DFT results

With DFT-PBEsol, we obtain for the (110) surface of WCo3Al2 [P4/mmm] (5.8 Å film) a computed energy band gap of 0.00 eV.
Calculations on orthorhombic TiNb5 [Cmmm] with SG4 yield a computed energy band gap of 0.00 eV.
Calculations on the (111) surface of Mg2Sc6N [Fm-3m] (5.2 Å film) with HISS yield a computed energy band gap of 0.00 eV.
With DFT-HSE06, we obtain for the (1 0 0) facet of tetragonal Ni3Sb [I4/mmm] (7.3 Å thick film) a computed energy band gap of 0.00 eV.
Calculations on orthorhombic Sc2CoRh3Sn2 [Fmmm] with DFT-r2SCAN yield a computed energy band gap of 0.00 eV.
With r2SCAN+SOC, we obtain for the (110) surface of Sc3Ru2Al [P4/mmm] (9.1 Å film) a computed energy band gap of 0.00 eV.
Calculations on orthorhombic La2STe2 [Cmc21] with DFT-PBEsol yield a computed energy band gap of 1.09 eV.
In the lab, bulk NbO2 (I41/a) shows a band gap of 0.88 eV. Calculations on the (1 0 0) facet of triclinic NbO2 [P-1] (8.3 Å thick film) with vdW-DF2 yield a computed energy band gap of 0.00 eV.
Calculations on the (1 0 0) facet of tetragonal WRu4Al3 [I4/mmm] (8.5 Å thick film) with DFT-HSE06 yield a computed energy band gap of 0.00 eV.
With DFT-HSE06, we obtain for the (1 0 0) facet of orthorhombic MgZn2S2Te [Imm2] (10.0 Å thick film) a computed energy band gap of 2.54 eV.
Calculations on a 2D slab of rhombohedral Sn2Se3 [R-3m] (2L) with LDA (VWN) yield a computed energy band gap of 0.00 eV.
Calculations on tetragonal Y3Co2Ni [P4/mmm] with PBEsol+DMFT yield a computed energy band gap of 0.00 eV.
Calculations on the (10-11) facet of rhombohedral Pd2AuSi4 [R-3m] (10.0 Å thick film) with r2SCAN+SOC yield a computed energy band gap of 0.00 eV.
Calculations on tetragonal Zn4SSePoTe [I-4] with DFT-r2SCAN yield a computed energy band gap of 1.04 eV.
Calculations on a (10-10) slab of MgCu3Zn2 (t ≈ 11 Å, outermost Cu atoms replaced with Ag) with DFT-HSE06 yield a computed energy band gap of 0.00 eV.
Calculations on the (100) surface of Pb4SnSSe4 [I4/m] (19.1 Å film) with DFT-HSE06 yield a computed energy band gap of 1.21 eV.
Calculations on tetragonal CoPd3Ni4 [I4/mmm] with PBEsol+DMFT yield a computed energy band gap of 0.00 eV.
Calculations on the (1 1 0) facet of B2 BeCu (20.7 Å thick film) with DFT-HSE06 yield a computed energy band gap of 0.00 eV.
Calculations on Nb2CoRh [C2/m] with DFT-HSE06 yield a computed energy band gap of 0.00 eV.
In the lab, bulk Ca3N2 (α, anti-bixbyite, Ia-3) shows a band gap of 1.55 eV. Calculations on the (100) surface of Ca3N2 [C2/m] (4.9 Å film) with GW (G0W0 from r2SCAN) yield a computed energy band gap of 1.01 eV.
Calculations on the (1 0 0) facet of tetragonal LuCuAs2 [P4/nmm] (3.8 Å thick film) with HSE03 (remark: doubtful) yield a computed energy band gap of 0.26 eV.
With DFT-HSE06, we obtain for the (1 1 0) facet of cubic TaMn [Pm-3m] (12.8 Å thick film) a computed energy band gap of 0.00 eV.
With optB88-vdW, we obtain for tetragonal CaLaS2 [P4/mmm] a computed energy band gap of 0.00 eV.
Calculations on the (10-10) facet of trigonal TlNO2 [P3121] (15.9 Å thick film) with DFT-HSE06 (remark: doubtful: the cells may differ in a second way, such as a distortion that only some of them made, so their differences needn't come from the stated change) yield a computed energy band gap of 3.30 eV.